DFT results

crystal & space group & method & remark & formation energy from the elements [eV/atom] \\
\hline
CaCrCoC2 & I-4m2 & PET-OMat-S (machine-learned potential) & - & -0.1 \\
AlB$_5$N$_3$Sb$_3$ & Amm2, orthorhombic & SCAN & doubtful: it includes the strain energy of another functional's geometry & 0.2 \\
ordered In$_{0.75}$Ga$_{0.25}$P$_{0.75}$Sb$_{0.25}$ & Cm, monoclinic & LAK & doubtful: it includes the strain energy of another functional's geometry & -0.3 \\
TiMnPtIn & F-43m & RPA@PBEsol & doubtful: it includes the strain energy of another functional's geometry & -0.4 \\
Pb4HgS5 & I4/mmm & GGA-PBEsol & - & -0.4 \\
lanthanum bismuth telluride (LaBiTe) & P4/nmm, tetragonal & HSE06 hybrid DFT & doubtful: it includes the strain energy of another functional's geometry & -1.4 \\
intermetallic Ni$_2$Co$_5$Cu & Cmmm, orthorhombic & GGA-PBEsol & - & 0.1 \\
radium tin chloride (RaSnCl$_6$) & R$\bar{3}$, rhombohedral & GGA-PBEsol & - & -1.6 \\